DFT results

With HSE06-D3(BJ)//r2SCAN+rVV10, we obtain for the etch step (*N)2(*NH)GeF + HF(g) + H2O(g) → (*N)2GeF2···*NH2 + H2O(g) (HF adding across the Ge-N back bond (to *NH), with H2O as the proton's relay; Ge in place of the reacting Si atom) on β-Si$_3$N$_4$(0001) with surface group densities of 6.0 nm⁻² for NH$_2$ and 6.0 nm⁻² for NH (simulation box with 1.50 nm² in-plane area) (remark: not checked against measurements) a simultaneous adsorption energy of both reactant molecules (below zero when bound) of -1.17 eV, an energy of reaction for infinitely separated reactants and products of 0.04 eV, a reaction energy before product desorption (relative to isolated reactants) of -0.58 eV and a desorption energy E$_{des}$ of the volatile product of 0.62 eV.
Calculations on the etch step (*O)2SiF2 + HF(g) + HF(g) → (*O)SiF3 + *OH + HF(g) (HF breaking the Si-O back bond, with a second HF as the proton's relay; once the site has reacted with 1 HF) on OH-terminated α-cristobalite SiO$_2$(101) (4.9 single silanols/nm²) (periodic surface cell, 1.63 nm² in area) with HSE06-D3(BJ)//r2SCAN+rVV10 (remark: not checked against measurements) yield a joint adsorption energy of both molecules prior to reaction, with negative values for bound states of -1.28 eV, a reaction energy at infinite separation of both reactants and products of -0.27 eV, an E$_{rxn}$ at the best site found, isolated reactants to isolated products of -0.39 eV, a ΔE from separated reactants to adsorbed products, prior to desorption of -0.73 eV and a desorption energy of the volatile product of 0.46 eV.
With HSE06-D3(BJ)//r2SCAN+rVV10, we obtain for the etch step (*Si)(*SiH)2SiF + HF(g) + H2O(g) → (*SiH)2SiF2 + *SiH + H2O(g) (HF breaking the Si-Si back bond, with H2O as the proton's relay) on slab of Si(110) whose top-layer atoms are each capped with one H (simulation box with 1.25 nm² in-plane area) (remark: not checked against measurements) a simultaneous adsorption energy of both reactant molecules (below zero when bound) of -0.77 eV, an energy of reaction for infinitely separated reactants and products of -0.78 eV, a reaction energy before product desorption (relative to isolated reactants) of -1.00 eV and a desorption energy E$_{des}$ of the volatile product of 0.21 eV.
With HSE06-D3(BJ)//r2SCAN+rVV10, we obtain for the etch step (*Ge)(*Si)SiF2 + HF(g) + H2O(g) → (*Si)SiF3 + *GeH + H2O(g) (HF breaking the Si-Ge back bond, with H2O as the proton's relay; once the site has reacted with 1 HF) on Si0.5Ge0.5(100)-(2×1), with one H on each dimer atom (at a site where one Si atom starts bonded to F at 1.60, F at 1.60, Si at 2.35, Ge at 2.38 Å, 1.22 nm² cell) (remark: not checked against measurements; one random arrangement of the alloy) a joint adsorption energy of both molecules prior to reaction, with negative values for bound states of -0.73 eV, a reaction energy at infinite separation of both reactants and products of -0.89 eV, a ΔE from separated reactants to adsorbed products, prior to desorption of -0.92 eV and a desorption energy of the volatile product of 0.03 eV.